DFT results

A surface As atom (bonded to Ga, and to F and Cl of the adsorbate; 2.0 Å above the adsorbate-free surface's top heavy atom) beside reacted ClF3 (split into Cl (on As), F (on As) and 2 × F (on Ga)) on clean GaAs(110) slab (θ = 0.74 nm⁻²) was studied in HSE06 ΔSCF on r2SCAN+rVV10 geometries (remark: its lab check passed, but had no case like this; its calibration, in a metal, may not carry over; other products may be lower), where its binding energy Eb of the arsenic 3d5/2 level with respect to the vacuum level of the surface without adsorbates (calibrated to one measured line) equals 47.93 eV. Within rev-vdW-DF2, Si/Ti-terminated TiSi(210) with one Ti atom 5.1 Å below the surface replaced by W (axes labelled so that b < c < a) is found to have a W z-coordinate relative to the top atoms of the clean slab (positive towards vacuum) of -5.15 Å, a W displacement from the ideal lattice site of 0.02 Å, a W–Si NN distance of 2.54 Å, a W–Ti NN distance of 3.18 Å, a W Bader charge of 0.11 e and a greatest distance moved by a host atom of 0.05 Å. migration of atomic nitrogen out toward the stepped (10-15) face of ruthenium (N coverage 1.0 nm⁻², lowest-energy subsurface site (depth ≤ 2.15 Å) → lowest-energy adsorption site) was studied in rev-vdW-DF2 + harmonic transition-state theory (remark: this method missed its lab check; almost no barrier, so only a formal rate), where its rate constant at 200 °C expressed as log₁₀(k/s⁻¹) equals 12.7, its rate constant at 300 °C expressed as log₁₀(k/s⁻¹) equals 12.8 and its rate constant at 400 °C expressed as log₁₀(k/s⁻¹) equals 12.8. the initial complex of AlH(C2H5)(CH3) with Zn(C2H5)2 on the gas-phase ligand-exchange pathway to AlH(C2H5)2 + Zn(C2H5)(CH3) (singlet spin state) was studied in ωB97M-V//ωB97X-D3(BJ) (remark: not checked against measurements), where its enthalpy relative to the separated reactants at 298 K equals -90.7 kJ/mol. an O vacancy near the interface of SiO2 on Si-strained Si0.5Ge0.5(001) (5.7 Å into the amorphous SiO2 from interface 1, total charge 0, reaction: Si-Si + HF → Si-F + H-Si) was studied in r2SCAN + transition-state theory with a kT/h prefactor (remark: one path at one site in one model; the reactants have a lower arrangement; not checked against measurements), where its lg(kf/s⁻¹), ZPE-corrected, at 125 °C equals -0.6 and its lg(kf/s⁻¹), ZPE-corrected, at 400 °C equals 5.2. EtOH adsorbed on fluorinated anatase TiO2(001), with 4.7 terminal F per nm² (coverage 0.78 × 10¹⁴ cm⁻², molecular state) was studied in r2SCAN+rVV10 (remark: the real surface's reconstruction is left out), where its slab deformation energy equals 0.80 eV, its distortion energy of the adsorbate, E_dist,ads equals 0.10 eV, its interaction energy of adsorbate and substrate frozen in their adsorbed geometries equals -2.24 eV and its adsorption energy contribution from nonlocal vdW correlation equals -0.29 eV. Within DFT (r2SCAN), V_N with F added near the fully strained Al0.25Ga0.75N/GaN(0001) interface (1.6 Å inside GaN from interface 1, Al0.25Ga0.75N/GaN on the (0001) Ga face) (remark: one site in one model; not checked against measurements) is found to have an energy gained by binding F, relative to interstitial F 5.1 Å into GaN, for EF at the GaN valence-band edge of 6.72 eV. the product complex of the gas-phase ligand exchange RhHCl2 + AlH3 → RhH2Cl + AlH2Cl (triplet) was studied in ωB97X-D3(BJ), where its entropy change from the isolated reactants at 298 K and 1 bar equals -132.5 J/(mol K), its length of the additional Rh-Al bond between the two reactants equals 2.52 Å, its Mayer bond order for the additional inter-reactant Rh-Al bond equals 0.52, its length of the additional Rh-H bond between the two reactants equals 1.77 Å, its Mayer bond order for the additional inter-reactant Rh-H bond equals 0.46 and its length of the additional H–H bond between the two reactants equals 1.49 Å. the gas-phase reaction SiF(NH2)3 + NH3 → Si(NH2)4 + HF was studied in transition-state theory with Eckart tunneling on ωB97M-V//ωB97X-D3(BJ) (remark: this method missed its lab check on rates; part of the path wasn't followed, so the barrier may be higher), where its log10(k∞/cm³ molecule⁻¹ s⁻¹) at 100 °C equals -28.1, its log10(k∞/cm³ molecule⁻¹ s⁻¹) at 200 °C equals -25.2, its log10(k∞/cm³ molecule⁻¹ s⁻¹) at 300 °C equals -23.3 and its log10(k∞/cm³ molecule⁻¹ s⁻¹) at 400 °C equals -21.9. Ar at an interstitial site (Ar(i)) in orthorhombic iridium monosilicide (Pnma) (most stable site, Ar next to 4 Ir and 5 Si, host Si/Ir displaced off the lattice sites) was studied in DFT (r2SCAN), where its Bader charge on Ar equals -0.07 e and its Bader atomic volume of argon equals 16.0 Å3. A vacancy on the Be sublattice adjacent to a F substitutional on O (V(Be)–F(O)) in wurtzite beryllium monoxide (P63mc) (energetically preferred configuration in each charge state) was studied in HSEsol (remark: the spin is unsure; not checked against measurements), where its defect relaxation volume in charge state +1 at EF = E_VBM equals 2.3 Å3, its relaxation volume of the defect with charge +1, electron chemical potential at the CBM equals 10.2 Å3, its sensitivity of the defect formation energy to biaxial tensile strain in the (001) plane, charge state +1, electron chemical potential at the VBM equals -8 meV/%, its dE_f/dε for uniaxial stress ∥ [100] (ε > 0 in tension, q = +1, EF = E_VBM, min. over orientations) equals -17 meV/% and its upper limit over orientations of the formation energy vs. tensile strain slope, uniaxial stress along [100], charge +1, Fermi energy at the valence band edge equals 25 meV/%. In on Si's site in NbSi2 (P6222) was studied in PBEsol on r2SCAN geometries (remark: not checked against measurements), where its solution energy of In relative to bulk In and bulk Si equals 1.92 eV.